Q: What does PBEsol ΔSCF on r²SCAN+rVV10 geometries give for a surface Hf atom (bonded to 4 O and 2 F, and to S of the adsorbate; 1.0 Å below the adsorbate-free surface's top heavy atom) beside intact adsorbed H2S on fluorinated (001)-oriented m-HfO₂ slab with 7.6 bridge-bonded F atoms per nm² (coverage 0.95 per nm²) (remark: its lab check passed, but had no case like this; one of several forms of this termination; the surface is metastable, as it has a lower form; less sure for a transition metal in a compound)?
A: The ΔEB(Hf 4f7/2) relative to the substrate line is 0.06 eV.